Simulation summary

Crystal  System  Functional  Remark  Binding energy (positive if bound) relative to a free F atom (charge +1 before and after) [eV]  Binding energy (positive if bound) relative to a free F atom (charge 0 before and after) [eV]  Binding energy (positive if bound) relative to a free F atom (Fermi level at the VBM of 4H-SiC) [eV]  Binding energy (positive if bound) relative to a free F atom (Fermi level at mid-gap of 4H-SiC) [eV]  Binding energy (positive if bound) relative to a free F atom (Fermi level at the CBM of 4H-SiC) [eV]
O vacancy with added F near the interface of nitrided SiO2 on the polar faces of 4H-SiC  0.9 Å into the amorphous SiO2 from interface 1, the Si face, (0001), of 4H-SiC against nitrided SiO2  r²SCAN  one site in one model; not checked against measurements  6.80  4.73  6.54  5.24  4.93